Calculated properties

hexagonal La2O3 [P-3m1], Si on La's site next to a vacancy of La, charge -1, spin 1/2, about C1 symmetry, nucleus: La with 7 O at 2.35 to 2.67 Å, 2.49 Å from the atom with the most spin, mean of 2 alike by DD-PBE0 on HSE06 geometries (remark: this charge is never the stable one) -> net spin on the atom (in its Voronoi cell) -0.008 electrons
amorphous SiO2 with 4.1 OH per nm², band of the bend of OH bonded to Si (mixed with the Si-O stretch of OH bonded to Si; the highest in wavenumber of 3 such; one mode per cell) at the reacting site after the step O-H* + O-MoCl4* → (O)2MoCl3* + HCl (earlier: MoCl5 binds at O-H and loses Cl as HCl), 1.5 nm² cell by r²SCAN+rVV10 (remark: such values missed their lab check in r2SCAN+rVV10; one small patch, and a learned potential made the glass; the product may have lower forms) -> harmonic wavenumber 906 cm-1
cubic diamond (C), substitutional palladium, charge -2, spin 1, about C3v symmetry, nucleus: C with 4 C at 1.52 to 1.55 Å, 4.0 Å from the atom with the most spin, mean of 3 alike by DFT-HSE06 -> isotropic ¹³C hyperfine coupling a 10.7 MHz, axial ¹³C hyperfine coupling b (A∥ = a + 2b) 0.95 MHz, net spin on the atom (in its Voronoi cell) 0.016 electrons, net s spin on the atom (in its PAW sphere) 0.003 electrons, net p spin on the atom (in its PAW sphere) 0.008 electrons
W(110) slab, initially bare, with I surface coverage of 10.6 atoms per square nanometre, 0.85 nm² surface cell by r²SCAN+rVV10 (remark: a rebuilt layer, which a real surface needn't reach) -> mean Bader charge (added I bonded to 1 W) -0.40 e, mean I-W bond length (added I bonded to 1 W) 2.925 Å
the reaction AlH(CH3)2* → Al(CH3)2* + H* on Al-terminated Al3Ti(110) precovered with 3.6 CH3CH(CH3)O per nm², 1.4 nm² cell by RPBE//rev-vdW-DF2 (remark: this method puts whole depositions too far uphill; the layer rearranges into a higher form than its reference, and a lower one may exist; an adsorbed state may be short-lived) -> reaction energy (each species adsorbed separately) -0.35 eV
reaction Cu(iPr-amd)* + H* → Cu* + HiPr-amd* on Al/Cu-terminated η2-CuAl(001) (axes b < c < a), HiPr-amd: N,N'-diisopropylacetamidine, iPr-amd: N,N'-diisopropylacetamidinate by harmonic transition-state theory on rev-vdW-DF2 (remark: this method missed its lab check on barriers) -> log10 of the forward rate constant in s⁻¹ (200 °C, per site at unit coverages) -1.3, log10 of the forward rate constant in s⁻¹ (300 °C, per site at unit coverages) 1.2, log10 of the forward rate constant in s⁻¹ (400 °C, per site at unit coverages) 2.9, log10 of the backward rate constant in s⁻¹ (300 °C, per site at unit coverages) 5.0
beta-Ga₂O₃ [C2/m], pair made of sulfur incorporated on the oxygen sublattice and a missing oxygen atom, charge +1, spin 1/2, on the O site with 3 Ga at a mean 1.91 Å and the O site with 3 Ga at a mean 1.91 Å, about C1 symmetry, nucleus: Ga with 5 O at 1.93 to 2.09 Å and 1 S at 2.37 Å, 4.5 Å from the atom with the most spin by r²SCAN on HSE06 geometries (remark: this charge is never the stable one) -> quadrupole coupling eQVzz/h of ⁶⁹Ga 6.41 MHz, net spin on the atom (in its Voronoi cell) 0.018 electrons
adsorbate-free In₀.₅Ga₀.₅As(110), etch step *InF + HF(g) → *InF-F + H (on 1 As) (HF splitting its H-F bond; once the site has reacted with 1 HF), 1.46 nm² surface cell by RPBE//r²SCAN+rVV10 (remark: not checked against measurements; the alloy is an ordered stand-in) -> adsorption energy before reaction (negative if bound) -0.71 eV
single Mg adatom on Si(100)-(2×1), with one OH and one H on each dimer, and every OH on the same side of the row by transition-state theory on PBEsol (remark: the same calculation in r2SCAN+rVV10 missed its lab check on barriers; the adatom is only metastable, as it can react with the surface; the prefactor is assumed, and may be tenfold off) -> rate per path of hopping in the second easiest direction (25 °C) 0.0046 s⁻¹, rate per path of hopping in the second easiest direction (100 °C) 6.4 s⁻¹, rate per path of hopping in the second easiest direction (250 °C) 26000 s⁻¹, rate per path of hopping in the second easiest direction (400 °C) 2.8e+06 s⁻¹
gaseous SiOCl, name: chlorooxosilicon by binary-encounter-Bethe (BEB) theory on G0W0 levels//ωB97X-D3(BJ) (remark: not checked against measurements) -> total electron-impact ionization cross section at 12 eV 0.106 Å², total electron-impact ionization cross section at 15 eV 0.923 Å², total electron-impact ionization cross section at 20 eV 2.77 Å², total electron-impact ionization cross section at 30 eV 5.28 Å², total electron-impact ionization cross section at 50 eV 7.36 Å², total electron-impact ionization cross section at 70 eV 7.80 Å²
the gas-phase protolysis Sn(CH3O)3Cl + CH3OH → Sn(CH3O)4 + HCl by PW6B95-D3(BJ)//ωB97X-D3(BJ) (remark: the same calculation in ωB97M-V missed its lab check on activation energies; the saddle lies below the separated products) -> activation enthalpy at 298 K (from separated reactants, singlet path) 41.9 kJ/mol
wz-CdSe (P6_3mc) with 2.78% Ga substitution on the Cd sublattice, 4.9×10²⁰ cm⁻³, non-SOC calculation, ordered array of charge-neutral dopants, undoped r2SCAN+rVV10 cell parameters by TASK on r²SCAN geometries (remark: not checked against measurements; the mass is rough, as the band is strongly mixed) -> band velocity relative to the undoped band's (corrected for the array's band folding, at the Fermi surface) 0.90
a-Si₃N₄ with 4.3 NH₂/nm² and 4.3 NH/nm², etch step (*N)3Si(OH) + H2O(g) → (*N)2Si(OH)2 + *NH (H2O breaking the Si-N back bond, with a neighbouring group of the surface as the proton's relay), Si site with initial bond lengths Si-O 1.65 Å and Si-N 1.73, 1.78, 1.79 Å, breaking the 1.73 Å bond, 1.16 nm² cell by HSE06-D3(BJ)//r²SCAN+rVV10 (remark: one patch of a glass that a learned potential made; one site of one small amorphous model; the surface is metastable, as it has a lower form) -> calculated gap of the thin slab with its surface states (before the step) 4.40 eV, highest occupied level of the slab (before the step, relative to vacuum) -5.23 eV, lowest unoccupied level of the slab (before the step, relative to vacuum) -0.84 eV
In₂O₃ (Ia-3) at a substitutional B doping level of 1.9×10²¹/cm³ (6.25% of In positions), ordered array of neutral impurities, 6 nearest-neighbor O, pure host's r2SCAN lattice, local symmetry 1, spin-orbit coupling neglected by HSE06 on r²SCAN geometries (remark: not checked against measurements; another form is close in energy, and other methods may prefer it) -> band velocity relative to the undoped band's (corrected for the array's band folding, conduction band, at the level that one electron per dopant would reach) 0.97, spectral weight kept by the unfolded band (conduction band, at the level that one electron per dopant would reach) 87 %, share of the band on B (conduction band, at the level that one electron per dopant would reach) 0.6 %, share of the band on the replaced atom before doping (conduction band, at the level that one electron per dopant would reach) 3.2 %
reaction 2 Cu(P(CH3)3)(acac)(g) → Cu(s) + Cu(acac)2(g) + 2 P(CH3)3(g), acac: acetylacetonate by r²SCAN+rVV10//rev-vdW-DF2 (remark: this method missed its lab check, putting depositions too far uphill) -> electronic reaction energy 0.28 eV, reaction free energy with each gas at 1 bar (200 °C) -0.33 eV, reaction free energy with each gas at 1 bar (300 °C) -0.44 eV, reaction free energy with each gas at 1 bar (400 °C) -0.55 eV
the reaction Ru(EtCp)(dmpd)* → Ru(dmpd)* + (EtCp)* on Ru(10-15) precovered with 5.9 NH per nm², 1.69 nm² cell, dmpd: 2,4-dimethylpentadienyl by r²SCAN+rVV10//rev-vdW-DF2 (remark: the same calculation in rev-vdW-DF2 missed its lab check on clean surfaces' barriers; the barrier may be far too high, as the path may not begin at the reactant's lowest pose; the saddle has no imaginary mode on a rigid slab; the layer rearranges into a higher form than its reference, and a lower one may exist; the search may have missed a lower arrangement of the layer) -> energy of the transition state relative to the gas-phase reactant -1.97 eV
bixbyite Y₂O₃, pair made of aluminum incorporated on the yttrium sublattice and germanium incorporated on the yttrium sublattice, charge state +1, C1 symmetry by RPBE at r²SCAN's lattice -> mean distance from Al to 2 O neighbours (for the defect's Al) 1.871 Å
*Ta(NH)I₃ + *H → *Ta(NH)I₂ + *HI step over N-terminated ε-phase TaN(10-11) by rev-vdW-DF2 (remark: this method puts whole depositions too far uphill; a pose with a barely broken bond is lower) -> reaction energy (each species adsorbed separately) 0.61 eV
cluster of 4 iridium atoms on the (0001) face of α-Al₂O₃ fluorinated with 15.3 bridging fluorine atoms per square nanometer, unreacted with the surface by rev-vdW-DF2 (remark: the same calculation in r2SCAN+rVV10 missed its lab check) -> energy of the heaped or upright form less the flat-lying form -0.06 eV
V2AlC [P63/mmc], In migration by the vacancy mechanism, on Al's site, paired with a vacancy of Al by PBEsol on r²SCAN geometries (remark: not checked against measurements) -> solute-vacancy binding energy (positive if they attract) 0.17 eV
the aqueous cleavage of the Si-O bond of Si(CH3)(OH)2-OSiH3 (a cluster model of a low-k organosilicate) by F⁻, no further explicit waters, etchant at 1 mol/L, associative path by DLPNO-CCSD(T)/CBS//B3LYP-D4 plus ωB97M-V/SMD solvation (remark: this method missed its lab check; the change with temperature is unreliable; with so few waters the barrier may be far off) -> log10 of the Eyring rate per bond in s⁻¹ (80 °C, 1 mol/L of etchant) 8.1
surface reaction TaF₅(a) → TaF₄(a) + F(a) on the Si termination of TaSi₂(10-12) in the presence of 11.8 preadsorbed Si atoms per nm², surface cell area 1.53 nm² by RPBE//rev-vdW-DF2 -> activation barrier from the adsorbed reactant 0.30 eV, energy of the transition state relative to the gas-phase reactant 0.08 eV, energy of the transition state less that on the clean surface, both relative to the gas -0.62 eV
hexagonal Ta₂AlC [P6₃/mmc], V_C–Cl complex, Cl adjacent to 6 Ta and 6 C by DFT-r2SCAN -> shortest Cl-Ta distance 2.37 Å, shortest Cl-C distance 3.07 Å, distance of Cl from the nearest ideal C site (a vacated one) 0.00 Å
indium zinc oxide (amorphous, 2 In per 1 Zn), O atom (of a hydroxyl; neighbours In at 2.11 Å (which has 5 O), In at 2.28 Å (6 O); H at 0.994 Å; 0.99 Å from the defect) at interstitial H (charge +1; as a hydroxyl; nearest metals Zn at 2.5 Å, In at 2.6 Å, In at 2.6 Å, Zn at 2.7 Å and In at 2.8 Å) by HSE06 ΔSCF on r²SCAN geometries (remark: a learned potential made the glass; without the cell's charged background, about 0.2 eV higher per unit of positive charge) -> core-level O 1s binding-energy shift (relative to its element's mean in the defect-free film) 1.18 eV